DFT results

[PBE] cubic HgTe (mercury telluride) [F-43m, No. 216], (110) face, 9.4 Å thick layer: mean nearest-neighbour distance = 2.808 angstrom, film thickness (nucleus to nucleus) = 7.556 angstrom, smallest interatomic separation = 2.802 angstrom
[PBEsol] 3R-CuLaO2(11-20) surface, 5.7 Å thick layer: mean nearest-neighbour distance = 1.920 angstrom, film thickness (nucleus to nucleus) = 3.623 angstrom, smallest interatomic separation = 1.790 angstrom
[PBE] orthorhombic Fe-Ni compound Fe3Ni2(001) surface [Immm, No. 71], 6.7 Å thick layer: mean nearest-neighbour distance = 2.440 angstrom, film thickness (nucleus to nucleus) = 5.202 angstrom, smallest interatomic separation = 2.417 angstrom
[PBE] trigonal Ni-Cu-In compound NiCuIn(11-20) surface [P3m1, No. 156], 6.3 Å thick layer: mean nearest-neighbour distance = 2.585 angstrom, film thickness (nucleus to nucleus) = 4.774 angstrom, smallest interatomic separation = 2.526 angstrom